r2SCAN with HSE06 band edges predicts that TaN on AlSb(001) (remark: this method failed a lab check: a barrier's change between two contacts on one III–V crystal; this method failed a lab check: a barrier's change between two nitrides or other such compounds on Si or Ge) has a ΦBn of 1.12 eV and a ΦBp of 0.449 eV.
r2SCAN with HSE06 band edges predicts that AuMg on amorphous SiO2 (remark: a learned potential made the glass; doubtful) has a ΦBp of 5.70 eV.
r2SCAN meta-GGA predicts that (Li,Dy)Ox-inserted amorphous SiO2/HfO2 (inserted cations: 75% Li, 25% Dy) (remark: a learned potential made the glass) has a ΔVth of -0.707 V, a thickness increment Δt of 1.31 Å and an energy relative to the crystalline oxide, normalised per cation of -0.531 eV.
r2SCAN+rVV10 predicts that Imm2 Cu2SnTe3(010) on P63/mmc Ti3SiC2(0001) has a work of interfacial separation of 2.53 J/m2, a minimum atom–atom distance between film and substrate of 2.60 Å and a work function of Cu2SnTe3 minus that of Ti3SiC2 of -0.391 eV.
r2SCAN+rVV10 gives hexagonal ScB2(10-11) on a cubic TaN(100) substrate a work of interfacial separation of 2.66 J/m2, a minimum atom–atom distance between film and substrate of 2.35 Å and a work function of ScB2 minus that of TaN of 0.648 eV.
r2SCAN+rVV10 predicts that δ-Ni2Si(100) on a chalcopyrite CuAlTe2(110) substrate has a minimum atom–atom distance between film and substrate of 2.36 Å and an interface dipole of 0.0375 eV.
r2SCAN+rVV10 gives fcc Al(111) on a cubic SrTe(100) substrate a minimum atom–atom distance between film and substrate of 2.90 Å and an interface dipole of 0.796 eV.
r2SCAN+rVV10 with HSE06 band edges predicts that P-3m1 Ag2F(10-10) on F-43m ZnSe(100), fit 2 (remark: this method failed a lab check: a barrier's change between two metals on one substrate) has a ΦBn of 1.12 eV and a ΦBp of 1.22 eV.
HSE06 + spin-orbit coupling gives the Si1−xGex (x = 0.4375)/Si1−xGex (x = 0.84375) heterojunction, (001) orientation, at the in-plane lattice constant of Si0.5Ge0.5 a conduction band offset Ec(Si0.15625Ge0.84375) − Ec(Si0.5625Ge0.4375) of 0.242 eV, a valence band offset Ev(Si0.5625Ge0.4375) − Ev(Si0.15625Ge0.84375) of -0.402 eV, a theoretical energy gap of Si0.5625Ge0.4375 of 0.955 eV and a theoretical energy gap of Si0.15625Ge0.84375 of 0.794 eV.
r2SCAN+rVV10 predicts that cubic InP(111)B on an orthorhombic BiF3(100) substrate has a work of interfacial separation of 1.01 J/m2, a minimum atom–atom distance between film and substrate of 2.09 Å and an interface dipole of 0.742 eV.
r2SCAN+rVV10 gives MoSSe on HfSeS an interface binding energy of 15.5 meV/Å^2, an interlayer spacing of 3.47 Å and an interface dipole of -0.0354 eV.
r2SCAN+rVV10 predicts that rhombohedral KYS2(10-11) on a cubic Si(100) substrate, lattice match 3 has a work of interfacial separation of 1.15 J/m2, a minimum atom–atom distance between film and substrate of 2.19 Å and an interface dipole of -2.07 eV.